Computed values

| compound | space group | system | theory | remark | result | measured |
|---|---|---|---|---|---|---|
| BaCrO₆Se | C2, no. 5 | - | DFT (r2SCAN) | - | magnitude of e²qQ/h at the Cr site 25.1 MHz; highest nuclear quadrupole resonance frequency of chromium 12.6 MHz; zz component of the Se electric-field-gradient tensor in its principal axis system 6.60 ×10²¹ V/m²; η of the EFG at Se 0.09 | - |
| Cl₃Cs₂IPd | Amm2, no. 38 | - | r2SCAN+rVV10 | - | average QTAIM charge of Cs 0.86 e; average QTAIM charge of Pd 0.51 e; average QTAIM charge of I -0.38 e; average QTAIM charge of Cl -0.61 e | - |
| C₄H₁₂Cl₄S₂Sn | P2₁/c, no. 14 | Mössbauer signal from 119Sn nuclei | r2SCAN+rVV10 | - | tin isomer shift referenced to SnO₂ or CaSnO₃ 0.89 mm/s; ΔEQ(Sn) -0.19 mm/s; zz component of the Sn electric-field-gradient tensor in its principal axis system 2.31 ×10²¹ V/m²; η of the EFG at Sn 0.13 | - |
| AlCaCu | Pnma, no. 62 | - | DFT (r2SCAN) | metallic, and in good metals electrons carry most of the heat | Pugh's ductility index (B/G) 1.82; P-wave velocity VP 5.39 km s⁻¹; speed of sound (transverse waves) 3.04 km s⁻¹; Debye-averaged speed of sound 3.38 km s⁻¹; Debye temperature θD 372 K; minimum lattice thermal conductivity κ_min 0.87 W/m·K | - |
| Zr2IrAu | P4/mmm | - | DFT (r2SCAN) | - | n(Zr 4d) per atom summed over filled states 3.1; DOS-weighted average of E − EF over occupied Zr 4d states -2.64 eV; n(Ir 5d) per atom summed over filled states 7.9; DOS-weighted average of E − EF over occupied Ir 5d states -3.49 eV; n(Au 5d) per atom summed over filled states 9.6; DOS-weighted average of E − EF over occupied Au 5d states -5.21 eV | - |
| CuGaZn | F4̄3m, no. 216 | - | DFT (r2SCAN) | - | wavelength of the reflectance dip 460 nm; reflectance at the local minimum of the reflection spectrum 58 % | - |
| TeZr₂ | C2/m, no. 12 | - | r2SCAN+rVV10 | - | ΔEf -0.72 eV per atom | - |
| CMo₂Zn | R3m, no. 160 | - | DFT (r2SCAN) | - | G-modulus 109 GPa; Young's modulus E 275 GPa; Poisson coefficient 0.27; crystallographic density Dx 8.54 g/cc; modulus of hydrostatic compression 194 GPa; universal anisotropy 0.41 | - |
| CsF₄Ti | P4/nmm, no. 129 | - | hybrid DFT (HSE06) | - | calculated min. direct gap 3.52 eV | - |
| Sn₂YZn | P4/mmm, no. 123 | - | DFT (r2SCAN) | - | Re(ε) at 633 nm -13; ε2 at 633 nm 19 | - |
| Al₄CoLa | Pmma, no. 51 | - | DFT (r2SCAN) | - | G-modulus 65.6 GPa; Young's modulus E 158 GPa; Poisson coefficient 0.21; crystallographic density Dx 4.68 g/cc; modulus of hydrostatic compression 88.7 GPa; universal anisotropy 0.37 | density 4.61 g/cm³ (orthorhombic) |
| Cs2BeTiTe4 | Fddd | - | r2SCAN+rVV10 | - | zz component of the Cs electric-field-gradient tensor in its principal axis system 3.30 ×10²¹ V/m²; η of the EFG at Cs 0.66; magnitude of e²qQ/h at the Cs site 0.274 MHz; highest nuclear quadrupole resonance frequency of cesium 0.056 MHz; zz component of the Be electric-field-gradient tensor in its principal axis system -0.041 ×10²¹ V/m²; η of the EFG at Be 0.47 | - |
| Eu5O4(SeO3)2Br3 | C2/m | - | DFT (r2SCAN) | - | n(Br 4p) per atom summed over filled states 5.4; mean energy of the filled bromine 4p states measured from the valence band edge -1.25 eV; n(O 2p) per atom summed over filled states 4.8; mean energy of the filled oxygen 2p states measured from the valence band edge -2.84 eV | - |
| InNbTa₄ | C2/m, no. 12 | - | DFT (r2SCAN) | - | n(In 5p) per atom summed over filled states 2.5; DOS-weighted average of E − EF over occupied In 5p states -3.02 eV | - |
| Ga₂PdSc | Pnma, no. 62 | - | DFT (r2SCAN) | - | first-neighbor distance r(Pd–Ga) 2.53 angstrom; first-neighbor distance r(Sc–Ga) 2.87 angstrom | - |
| Ba₂Cu₄O₈Yb | Cmmm, no. 65 | - | DFT (r2SCAN) | - | ΔEf -1.83 eV per atom | - |